DFT results

We ran r2SCAN+SOC on P substituting for Te in TaWS2Te2 [P-6m2] (1 in 8) and found that its DOS near EF (about ±0.4 eV) is 0.471 states/eV per atom.
We ran r2SCAN+SOC on B incorporated on the P sublattice (B_P) in tetragonal Zr4CuP [P4/mcc] (1 in every 4 substituted) and found that its DOS near EF (about ±0.4 eV) is 0.887 states/eV per atom.
We ran r2SCAN+SOC on a neutral C interstitial defect (C_i) in monoclinic Nb4IrPd3Si4 [Pm] (24 atoms/cell) and found that its DOS near EF (about ±0.4 eV) is 0.487 states/eV per atom.
We ran HSE06 on Bi substituting for Sn (site 1 of 2) in a sheet of Sn3Se4 (1 in 12) (remark: doubtful: the cells may differ in a second way, such as a distortion that only some of them made, so their differences needn't come from the stated change) and found that its DOS near EF (about ±0.4 eV) is 0.348 states/eV per atom.
When a neutral W vacancy (next to 6 Mo and 2 W) in Nb2W3Mo2 [R-3m] (28-atom cell) is calculated with SCAN+rVV10, the DOS near EF (about ±0.4 eV) is 0.613 states/eV per atom.
When Sc incorporated on the Ge sublattice (Sc_Ge) (7-fold site) in orthorhombic Pt3Ge2 [Cmcm] (1 in every 12 substituted) is calculated with r2SCAN+SOC, the DOS near EF (about ±0.4 eV) is 0.377 states/eV per atom.
We ran TASK on a neutral Ta-on-Nb antisite in TaNb2WS8 [Imm2] (24-atom cell) (remark: doubtful: the cells may differ in a second way, such as a distortion that only some of them made, so their differences needn't come from the stated change) and found that its DOS near EF (about ±0.4 eV) is 0.445 states/eV per atom.
When Ca6RhPt [Amm2] is calculated with HSE06, the DOS near EF (about ±0.4 eV) is 0.482 states/eV per atom.